tetragonal Ti₃Nb₂Ru₅(101) slab (P4/mmm), 6.0 Å thick layer
functional: r2SCAN meta-GGA
mean distance to the closest neighbouring atom: 2.531 Å
film thickness (nucleus to nucleus): 5.248 Å
shortest interatomic distance: 2.425 Å

cubic ScNi₂Sb(110) slab (Fm3̄m), 8.7 Å thick layer
functional: GGA-PBEsol
mean distance to the closest neighbouring atom: 2.552 Å
film thickness (nucleus to nucleus): 6.918 Å
shortest interatomic distance: 2.507 Å